{"formula": "TiN(100) [Fm-3m] on top of SrCaSi(100) [Pnma]", "xc": "r2SCAN+rVV10", "shortest nearest-neighbor distance across the interface [Å]": 2.61, "interface dipole potential step ΔV [eV]": 0.585}
{"formula": "CrB(021) [Cmcm] on top of Bi2Te2S(0001) [R-3m], fit 2", "xc": "r2SCAN+rVV10", "shortest nearest-neighbor distance across the interface [Å]": 2.51, "interface dipole potential step ΔV [eV]": 0.263}
{"formula": "Cu3Ge(001) [Pmmn] on top of Pr2O2S(0001) [P-3m1], fit 3", "xc": "r2SCAN+rVV10", "shortest nearest-neighbor distance across the interface [Å]": 1.93, "interface dipole potential step ΔV [eV]": 1.14}
{"formula": "Al(100) [Fm-3m] on top of Dy2O3(110) [Ia-3]", "xc": "r2SCAN+rVV10", "shortest nearest-neighbor distance across the interface [Å]": 1.80, "interface dipole potential step ΔV [eV]": 2.69}
{"formula": "Sr(10-11) [P6_3/mmc] on top of AlInP2(100) [P-4m2] [zincblende (110)]", "xc": "r2SCAN+rVV10", "shortest nearest-neighbor distance across the interface [Å]": 2.88, "interface dipole potential step ΔV [eV]": -2.41}
{"formula": "TiN(100) [Fm-3m] on top of LaSF(001) [P4/nmm]", "xc": "r2SCAN+rVV10", "shortest nearest-neighbor distance across the interface [Å]": 2.83, "interface dipole potential step ΔV [eV]": -1.49}
{"formula": "Fm-3m Ag(111) on Pnma Sr2Sn(100)", "xc": "r2SCAN+rVV10", "shortest nearest-neighbor distance across the interface [Å]": 2.78, "interface dipole potential step ΔV [eV]": 2.45}
{"formula": "Nd(0001) [P6_3/mmc] on top of ScAlCO(11-20) [R-3m]", "xc": "r2SCAN+rVV10", "shortest nearest-neighbor distance across the interface [Å]": 2.43, "interface dipole potential step ΔV [eV]": -0.00351}